r²SCAN+rVV10 shifted to the HSE06 gap predicts that C17H11Cl2CuN3 in P-1 has a refractive index for 589 nm light polarised at an angle of 26° to the a-axis of 1.61, a refractive index at 589 nm for light polarized at 11° to b of 2.11 and a n (λ = 589 nm, E at 38° to c) of 2.23.
r²SCAN+rVV10 shifted to the HSE06 gap predicts that CsPuP2S7 in P21/c has a refractive index for 589 nm light polarised at an angle of 5° to the a-axis of 2.10, a refractive index along the b axis at 589 nm of 2.14 and a n (λ = 589 nm, E nearly ⊥ ab) of 2.19.
r²SCAN shifted to the HSE06 gap predicts that Rb2Zn5As4 in Cmcm has a n (E ∥ a, λ = 589 nm) of 4.17, a refractive index along the b axis at 589 nm of 4.47 and a refractive index nc at 589 nm of 4.21.
r²SCAN+rVV10 shifted to the HSE06 gap gives monoclinic In(O2)F4 in C2/m a refractive index for 589 nm light polarised at an angle of 21° to the a-axis of 1.63, a refractive index along the b axis at 589 nm of 2.05 and a n (λ = 589 nm, E at 28° to c) of 2.79.